Computed values

La2 Mg1 O6 V1 (11-20) surface [R-3], 8.3 Å thick layer by HISS -> net magnetic moment 0.10 μB/atom
Au6 Ba2 Ga1 Zn1 [R-3m] by r2SCAN -> volume 24.4 Å³/atom
Ca2 N2 Zn1 (100) surface [I4/mmm], 7.1 Å thick layer by SevenNet-l3i5 (machine-learned potential) -> surface energy 0.90 J/m2
Cu1 Pt7 Zn1 [P312] by SOGGA11 -> formation energy -0.21 eV/atom
F8 Mg1 Ni3 [R-3m], two-dimensional (2D) nanosheet, 2-layer stack by rev-vdW-DF2 -> cleavage energy 0.24 J/m2
Ir1 O12 Sc6 [R-3] by LDA -> largest spin moment on one atom 1.480 μB
Hf1 Si4 Ti3 [Pmc2_1], neutral Ti vacancy defect (Vac(Ti)) (site 1 of 2), relative to the pure elements, supercell of 32 atoms by PET-MAD-S 1.6 (machine-learned potential) -> formation energy 3.22 eV
Co8PdS8 [I4/mmm], Sn substituting for Co, 1 in 16 by PBEsol -> density of states within about 0.4 eV of the Fermi level 0.612 states/eV per atom
Ti2TaBi [P4/mmm] by PBEsol -> density of states within about 0.2 eV of the Fermi level 0.772 states/eV per atom, mean Fermi velocity 3.285 10⁵ m/s, shear modulus (Hill average) 68.67 GPa, Young's modulus (Hill average) 175.7 GPa, elastic constant C11 213.3 GPa, elastic constant C12 104.8 GPa
Cd1 S1 Te2 Zn2 [I-4m2], neutral antisite Cd on the Zn sublattice (Cd(Zn)), relative to the pure elements, supercell of 30 atoms by MACE-MPA-0 (machine-learned potential) -> formation energy 0.04 eV
Fe1 Ni4 Pt3 (010) surface [Immm], 9.4 Å thick layer by HSE06 -> calculated band gap 0.00 eV
demicheleite-(Cl) (bismuth thiochloride), neutral Bi self-interstitial (Bi(i)), relative to the pure elements, supercell of 24 atoms by MACE-MPA-0+D3(BJ) (machine-learned potential) (remark: doubtful: it relaxed to a cell whose proportions differ from the given one's by over 8%) -> formation energy 1.11 eV
Ag7 Au2 Ga2 [C2/m] by OFR2 (remark: doubtful: it includes the strain energy of another functional's geometry) -> formation energy -0.03 eV/atom
Ba1 Rh2 Zn2 [I4/mmm], Sr atom occupying a Ba lattice site (Sr(Ba)), 1 in every 5 substituted by r2SCAN -> substitution energy -0.23 eV
Au1 Ca2 Pd3 [R-3m], neutral interstitial C atom (C(i)), cell size N_atoms = 24 by PBEsol -> density of states within about 0.4 eV of the Fermi level 0.392 states/eV per atom
Mo2Ru3Co3 [P-6m2], Cr substituting for Mo (site 2 of 2), 1 in 6 by PBEsol -> substitution energy 0.45 eV
Cl1 O2 Sb1 Sr1 (010) surface [P2_1/m], 8.3 Å thick layer by LDA -> electron affinity 2.63 eV
CuBiO2 [Immm], S substituting for O, 1 in 16 by LDA (remark: doubtful: it includes the strain energy of another functional's geometry) -> substitution energy 2.66 eV
MgLa2Ir3Ge4 [C222], Pb substituting for Ge (site 1 of 3), 1 in 12 by r2SCAN -> density of states within about 0.4 eV of the Fermi level 0.541 states/eV per atom
Al1 C2 Ta3 [P6_3/mmc], Sc atom occupying a Ta lattice site (Sc(Ta)) (3-fold site), 1 in every 24 substituted by PBEsol -> density of states within about 0.4 eV of the Fermi level 0.259 states/eV per atom
lithium fluoride [I4/mmm], neutral Li vacancy defect (Vac(Li)), in-plane strain: -1.6% biaxial, plane: (001), cell size: 32 atoms, μ_F at the F-rich limit by r2SCAN+D4 (remark: doubtful: it includes the strain energy of another functional's geometry) -> formation energy 1.01 eV
Au3 Sn1 Ta12 [Fm-3] by optB88-vdW -> density of states within about 0.4 eV of the Fermi level 0.929 states/eV per atom
spodumene (LiAlSi2O6) by SevenNet-l3i5 (machine-learned potential) -> formation energy -2.78 eV/atom; vs measured: formation enthalpy -3.1647 eV/atom (α-spodumene, 298.15 K)
Al1 As1 Hf2 Ni2 [I-42d] by r2SCAN (remark: doubtful) -> mean electron effective mass 0.64 m_e